Simulation summary

TaTe4 (P4/mcc, No. 124), (110) slab, 9.4 Å thick by PBEsol (remark: doubtful: it includes the strain energy of another functional's geometry) -> surface energy γ 0.21 J m-2